{"formula": "Zr8Se3S", "sg": "Imm2", "xc": "r2SCAN meta-GGA", "energy of formation [eV/atom]": -1.08}